First-principles data

formula  space group  system  functional  remark  result
gas-phase reaction SiCl3(OH)⁻ → SiCl2(OH) + Cl⁻  -  -  ωB97M-V//ωB97X-D3(BJ)  not checked against measurements  dissociation energy D_0 1.69 eV
gas-phase electron-impact dissociative ionization e + ReOF3 → ReOF2⁺ + F + 2e  -  -  ωB97M-V//ωB97X-D3(BJ)  not checked against measurements; a ground state's spin is unsure  0 K thermochemical limit for the reaction 13.74 eV
RhO(hfac)(a) → RhO(a) + hfac(a) on the rhodium (211) surface  -  hfac: hexafluoroacetylacetonate  optB88-vdW//rev-vdW-DF2  this method puts whole depositions too far uphill  reaction energy with each species adsorbed separately -0.10 eV
gas-phase dissociative electron attachment e⁻ + SiMeF → SiMe⁻ + F  -  -  CCSD(T)//ωB97X-D3(BJ)  not checked against measurements  0 K thermochemical limit for the reaction 5.48 eV
gas-phase reaction MoO2Br2 + C6H5OH → MoO(OC6H5)(OH)Br2  -  second reactant: a molecular model of a phenolic hydroxyl; surface modeled: an oxidised carbon mask, or a resist  PBE0-D3(BJ)//ωB97X-D3(BJ)  not checked against measurements  ΔH_rxn at 298 K -28.9 kJ mol⁻¹
ruthenium monoaluminide (RuAl)  #221  molybdenum atoms randomly occupying aluminum lattice sites, 11.8 per 100 lattice sites, or 24% of the Al sites  DFT-PBEsol  -  typical Mo–Mo NN distance 3.10 Å; typical separation of Mo from its nearest Al neighbour 2.95 Å; typical separation of Mo from its nearest Ru neighbour 2.53 Å; typical Al–Al NN distance 2.96 Å; typical separation of Al from its nearest Ru neighbour 2.57 Å; typical Ru–Ru NN distance 2.98 Å
OH-terminated α-cristobalite SiO2(101) bearing 4.9 single Si–OH groups per square nanometer  -  Mo atom (in Cl2H2MoO2; bonded to 2 O and 2 Cl, and to O of the surface) of the adsorbed product of the step O-MoCl3(OH)* + H2O → O-MoCl2(OH)2* + HCl (earlier: MoCl5 binds at O-H and loses Cl as HCl, then H2O replaces the grafted group's Cl with OH, releasing HCl), coverage 0.61 per nm²  r²SCAN ΔSCF on r²SCAN+rVV10 geometries  its lab check passed, but had no case like this; its calibration, in a metal, may not carry over; the product may have lower forms; about the mean of a spin-split line; functionals disagree widely; less sure for a transition metal in a compound  Mo 3d5/2 XPS binding energy referred to the vacuum level of the surface before adsorption and calibrated to a single measured peak 238.48 eV
free-standing (001) slab of polar orthorhombic (Pca21) ZrO2 with 6 cation layers  -  polar axis c, with 1 × (O replaced by N on the positive face and H⁺ added on the negative face) per 27 Å² cell  PBEsol on r²SCAN+rVV10 geometries  not checked against measurements; rough, as the bare film leaves this phase  E(modified film + released H2O) − E(bare film + consumed NH3), per pair of charges added to the faces 1.830 eV